First-principles data

orthorhombic Cu4In4S7Se [Imm2] by B3LYP (remark: doubtful: it includes the strain energy of another functional's geometry) → energy relative to the composition-weighted average of CuInS2 and CuInSe2 in their P-4m2 forms 3.968 meV/atom